DFT results

- Sr2P2S6 (P21/c): r²SCAN bulk elastic modulus 32 GPa
- Mn2BeB2 (Cmmm): r²SCAN bulk elastic modulus 156 GPa